Task: estimate the rev-vdW-DF2 result for an ordered monolayer of the amine C4H11N (R-NH2 → RNH2*, R = butyl) on bare Ir(111) surface (2-molecule cell, 4.49 molecules/nm²) (remark: not checked against measurements; a thicker slab probably binds a little more strongly).
Answer: reaction energy per molecule (from the uncoated surface and the gas, negative if favourable) -1.36 eV and reaction energy per area (from the uncoated surface and the gas, negative if favourable) -6.1 eV/nm²

Q: What does rev-vdW-DF2 give for an ordered monolayer of the carboxylic acid C3H6O2 (R-COOH → RCOO* + ½ H2, R = ethyl) on bare Ni(111) surface (2-molecule cell, 5.5 molecules/nm²) (remark: not checked against measurements)?
A: The reaction energy per molecule (from the uncoated surface and the gas, negative if favourable) is -0.91 eV, the reaction energy per area (from the uncoated surface and the gas, negative if favourable) is -5.0 eV/nm² and the work function of the uncoated surface is 5.37 eV.

Task: estimate the rev-vdW-DF2 result for an ordered monolayer of the carboxylic acid C13H26O2 (R-COOH → RCOO* + H*, R = dodecyl, H* on a surface anion) on pristine (110) surface of rutile TiO2 (2-molecule cell, 5.23 molecules/nm²) (remark: not checked against measurements; sensitive to the slab's thickness; not every molecule is bonded to the surface; protons moved, so the layer isn't quite the equation's product).
Answer: reaction energy per molecule (from the uncoated surface and the gas, negative if favourable) -2.27 eV and reaction energy per area (from the uncoated surface and the gas, negative if favourable) -11.9 eV/nm²

Q: What does rev-vdW-DF2 give for an ordered monolayer of the amine C10H6F17N (R-NH2 → RNH2*, R = 1H,1H,2H,2H-perfluorodecyl) on bare β-Ga2O3(010) (2.91 molecules per nm², 2 per cell) (remark: not checked against measurements; the uncoated surface has a lower, rebuilt form)?
A: The reaction energy per molecule (from the uncoated surface and the gas, negative if favourable) is -2.37 eV and the reaction energy per area (from the uncoated surface and the gas, negative if favourable) is -6.9 eV/nm².

Task: estimate the r²SCAN+rVV10 on rev-vdW-DF2 geometries result for an ordered monolayer of the alcohol C18H38O (R-OH → RO* + H*, R = octadecyl, H* on a surface anion) on unmodified AlN (10-10) surface (2-molecule cell, 2.59 molecules/nm²) (remark: not checked against measurements).
Answer: reaction energy per molecule (from the uncoated surface and the gas, negative if favourable) -4.76 eV